Calculated properties

Task: estimate the DFT-r2SCAN result for AgNa₂P₂O₇ (space group #15).
Answer: ΔE_f -2.06 eV/atom

Q: What does r²SCAN+rVV10 give for TcIBr3 (space group Cc)?
A: The ΔE_f is -0.47 eV/atom.

Q: What does DFT-r2SCAN give for V2IrPd (space group Pmmn)?
A: The ΔE_f is -0.40 eV/atom.

Task: estimate the DFT-r2SCAN result for intermetallic Mg₆Cu₂In (space group #71).
Answer: ΔE_f -0.08 eV/atom